DFT results

r2SCAN ΔSCF on r2SCAN+rVV10 geometries predicts that an S atom (bonded to O and Si of the surface) of adsorbed atomic S on amorphous SiO2 bearing 4.1 OH groups per square nanometer (areal coverage of 0.69 per square nanometer) (remark: its lab check passed, but had no case like this; one small patch, and a learned potential made the glass; the surface is metastable, as it has a lower form; a bond of the surface opens) has a BE(S 2p3/2) relative to E_vac of the surface prior to adsorption (single-line experimental calibration) of 169.85 eV.